DFT results

adsorbate-free Si0.5Ge0.5(100) with p(2×2) dimer buckling, one impact of a neutral 25 eV Ar atom, incident along the normal, on a line that passes 0.68 Å from Ge 4.4 Å below the top and 1.25 Å from Si 5.8 Å below the top, slab at 0 K | r²SCAN molecular dynamics (remark: one trajectory, not a mean) | closest approach of the projectile to any Ge atom: 1.61 Å | closest approach of the projectile to any Si atom: 2.06 Å | greatest recoil energy of any of the slab's Si atoms: 1.45 eV | greatest recoil energy of any of the slab's Ge atoms: 10.62 eV
clean (0001) face of Al2O3 in the alpha phase, C atom (bonded to H, C and N; C-C 1.37 Å, C-N 1.37 Å) of intact adsorbed pyrrole, surface coverage 0.73 nm⁻² | PBEsol ΔSCF on r²SCAN+rVV10 geometries | core-level C 1s binding energy (from the vacuum level of the adsorbate-free surface, calibrated to one measured line): 290.77 eV
gaseous CuI, name: copper monoiodide | CCSD(T)//ωB97X-D3(BJ) (remark: includes a large, rough spin-orbit shift) | vertical ionization energy: 8.80 eV
non-crystalline InGaZnO4, Zn atom (bonded to 4 O; 3.79 Å from the defect) at interstitial H (charge -1; as H on metal; nearest metals Zn at 1.7 Å, Zn at 1.8 Å, In at 2.2 Å, Zn at 2.5 Å and In at 3.2 Å) | LAK on r²SCAN geometries (remark: such values missed their lab check; a learned potential made the glass; usually not the lowest form at this charge) | quadrupole coupling C_Q of ⁶⁷Zn: -15.4 MHz
amorphous Si3N4 surface with 4.3 NH2 nm⁻² and 4.3 NH nm⁻², reaction Ru(tmm)(CO)3 → Ru(tmm)(CO)2* + CO (Ru(tmm)(CO)3 = tricarbonyl(trimethylenemethane)ruthenium) at a full inhibitor layer of pivalic acid (bound by tBuCOOH + NH2* → C5H9O2* + NH3; 3.4 per nm²), less one molecule per cell,, 1.16 nm² supercell, gas pressure 10 Pa | transition-state theory on ωB97M-V//r²SCAN+rVV10 (remark: not checked against measurements; an unconfirmed saddle; its edge-sharing tetrahedra may be unusually reactive; one patch of a glass that a learned potential made; the slab has a lower form; with estimated vibrations) | log10 of the net rate per site in s⁻¹, ignoring competing reactions (150 °C): -22.7 | log10 of the net rate per site in s⁻¹, ignoring competing reactions (250 °C): -18.4 | log10 of the net rate per site in s⁻¹, ignoring competing reactions (350 °C): -15.5
interstitially incorporated Cu in amorphous Y2O3, charge state q = 0, lowest-energy site per supercell, averaged over supercells | DFT (r2SCAN) (remark: a learned potential made the glass; charge or spin leaves the guest in some cells) | Bader charge of Cu: 0.26 e | net spin moment: 1 μB
Ta (Im-3m, no. 229), freestanding 0.48-nm-thick (111)-oriented thin film, d = 5 ML, current parallel to [10-1], T = 300 K | PBEsol + non-self-consistent spin-orbit coupling on rescaled r²SCAN geometries (remark: not checked against measurements; functionals differ widely on its moments) | ballistic conductance per width: 4.09 G₀/nm | ballistic conductance per cross-sectional area: 0.668 ×10¹⁵ S/m² | ratio to the bulk's ballistic conductance per area: 0.370 | ratio to the bulk's conductivity (at the same constant relaxation time): 0.210
wurtzite BeO (P63mc, no. 186), Mo-on-Be substitution (MoBe), dopant-favourable growth limit, (Δμ_Mo, Δμ_Be) = (0, -2.78) eV with respect to the elements | r²SCAN with HSE06 band edges (remark: not converged with the cell's size; an unsure finite-size correction; not checked against measurements) | formation energy with Fermi level at valence band top (charge -4): 39.67 eV
indium zinc oxide (amorphous, 1 In per 3 Zn), Zn atom (bonded to 3 O and 1 H; to 4 O without the defect; 1.79 Å from the defect) at an O vacancy holding one H (charge +1; as H on metal; the missing O was bonded to 1 In and 3 Zn; nearest metals Zn at 1.9 Å, Zn at 2.0 Å, In at 2.3 Å, Zn at 2.4 Å and Zn at 3.1 Å) | DFT (r2SCAN) (remark: such values missed their lab check; a learned potential made the glass) | quadrupole coupling C_Q of ⁶⁷Zn: 22.7 MHz | field-gradient asymmetry η: 0.54
dissociation of adsorbed CH3CCHCCH2 into CH2CCHCCH2* and H* on Al-terminated RuAl(100) | RPBE//rev-vdW-DF2 (remark: not checked against measurements) | reaction energy (each species adsorbed separately): 0.72 eV
gas-phase reaction In(SiH3)Cl2 → In(SiH3)Cl + Cl | ωB97M-V//PBE0-D3(BJ) (remark: not checked against measurements) | bond dissociation enthalpy at 298 K: 386.5 kJ/mol | Gibbs energy of reaction at 298 K and 1 bar: 343 kJ/mol | Gibbs energy of reaction at 500 K and 1 bar: 312 kJ/mol | Gibbs energy of reaction at 700 K and 1 bar: 281 kJ/mol
SiO2/Si(001) (model 4), mean line of the regular Si atoms inside the Si in a stack | r²SCAN ΔSCF on HSE06 geometries (remark: one small model of the interface) | core-level Si 2p binding energy (from the valence band maximum of Si, calibrated to one measured line): 99.32 eV
glassy SiO2, reaction Si-O + CH3OH → Si-OCH3 + H-O of one molecule with one Si-O bond, molecular precursor state at one 125° Si–O–Si bridge selected for a low transition state, bond to be broken 1.63 Å, 4 O on the attacked Si, 2 Si on the leaving O | r²SCAN+rVV10 (remark: a learned potential made the glass) | distance from the attacked Si to the leaving O: 1.70 Å | distance from the attacked Si to the molecule's O: 1.90 Å | distance from the molecule's O to the transferred H: 0.97 Å | distance from the leaving O to the transferred H: 2.02 Å
InGaZnO4 (R3m) with Y on 25% of the In sites (3.1×10²¹ cm⁻³), crystal with Ga and Zn in separate layers, periodic array of neutral dopants, at the undoped r2SCAN lattice, no spin-orbit coupling | DFT (r2SCAN) (remark: not checked against measurements) | dopant scattering potential for electrons (rms matrix element times cell volume, between states 1.12 Å⁻¹ apart and 2.69 eV from the band edge): 14 eV Å³
gallium zinc oxide (amorphous, 5 Ga per 1 Zn), Ga atom (bonded to 4 O; 3.66 Å from the defect) at an O vacancy holding one H (charge -1; as H on metal; the missing O was bonded to 2 Ga and 1 Zn; nearest metals Ga at 1.2 Å, Ga at 1.8 Å, Zn at 2.5 Å, Ga at 3.3 Å and Ga at 3.3 Å) | LAK on r²SCAN geometries (remark: such values missed their lab check; a learned potential made the glass; metals trap two of the electrons, and in HSE06 such forms are almost never as stable as charge +1) | quadrupole coupling C_Q of ⁷¹Ga: 15.9 MHz
benzene adsorbed on Si(100)-(2×1), with one H on each dimer atom, coverage 0.85 per nm², intact | RPBE-D3//r²SCAN+rVV10 (remark: not checked against measurements) | adsorption energy (negative if bound): -0.29 eV
the gas-phase dissociative electron attachment e⁻ + Ge(vinyl)2 → Ge(vinyl) + C2H3⁻ | CCSD(T)//ωB97X-D3(BJ) (remark: not checked against measurements) | thermochemical threshold energy at 0 K: 2.58 eV
gas-phase reaction Ti(CF3)(OMe)3 → Ti(OMe)3 + CF3 | r²SCAN-D4//PBE0-D3(BJ) | bond dissociation enthalpy at 298 K: 257.9 kJ/mol
Pca2_1 HfO2 (111) slab in vacuum (3 cation layers), polar axis: c, substitution: O → 2 F, substitutions per face per cell: 4, cell area: 45 Å², face labels: by as-cut polarization | r²SCAN+rVV10 (remark: not checked against measurements; the film left that phase as it relaxed, and what it became depends on the search) | mean bond length of F bound to 1 cation (at the polarization's positive face): 1.89 Å | mean Bader charge of F bound to 1 cation (at the polarization's positive face): -0.65 e | mean bond length of F bound to 2 cations (at the polarization's positive face): 2.13 Å | mean Bader charge of F bound to 2 cations (at the polarization's positive face): -0.73 e | mean bond length of F bound to 3 cations (at the polarization's positive face): 2.22 Å | mean Bader charge of F bound to 3 cations (at the polarization's positive face): -0.77 e
the product complex of the gas-phase protolysis Cu(acac)2 + HI → Cu(acac)I + Hacac, doublet; Hacac: acetylacetone (enol), acac: acetylacetonate | ωB97M-V//ωB97X-D3(BJ) (remark: not checked against measurements) | enthalpy at 298 K relative to the separated reactants: -57.6 kJ/mol
aqueous conversion of [Hg(C2H7NO)(H2O)3]²⁺ (roughly trigonal bipyramidal, singlet, ligand bound by 1 alcohol OH and 1 amine N, protonated at coordinated alcohol O) to [Hg(C2H7NO)(H2O)4]²⁺ (square pyramidal, singlet, ligand bound by 1 amine N, protonated at alcohol O), balanced by liquid water; ligand, in any protonation state: ethanolamine | ωB97M-V/SMD//B3LYP-D4 with no outer waters (remark: not checked against measurements) | standard Gibbs energy change at 25 °C: 11.9 kJ/mol
gas-phase reaction Si(CH3)3(N(CH3)2) + Si(OH)3(Si(OH)3) → Si(CH3)3(Si(OH)3) + Si(OH)3(N(CH3)2), second reactant: a molecular model of an oxygen vacancy, which is an Si-Si bond; surface modeled: silica | ωB97X-D3(BJ) | reaction entropy at 298 K and 1 bar: 19.8 J/(mol K) | zero-point contribution to the reaction enthalpy: 0.1 kJ/mol
the Σ7 (21-30)[0001] symmetric tilt grain boundary in hcp Ti | r²SCAN + Landauer transport (remark: this method missed its lab check; a lower structure may exist; may depend on the cell's size) | specific resistance of one spin channel alone (spin up): 5.70 fΩ m² | specific resistance of one spin channel alone (spin down): 8.07 fΩ m²
reaction CH2FCF3(g) + e⁻ → CF3CH2⁻(g) + F(g), parent molecule: 1,1,1,2-tetrafluoroethane | r²SCAN-D4//ωB97X-D3(BJ) (remark: not checked against measurements) | thermochemical threshold energy at 0 K: 3.21 eV